First-principles data

Task: estimate the r2SCAN+rVV10 shifted to the HSE06 gap result for MgSrTe<sub>2</sub> (R-3m).
Answer: theoretical blueshift of the absorption onset from the bandgap 0.56 eV, direct absorption edge (α = 10 μm⁻¹) 3.38 eV, direct optical absorption coefficient α at λ = 589 nm 0.00 per μm and limiting efficiency of a 0.5-micrometre-thick solar cell based on the direct absorption spectrum 3.7 %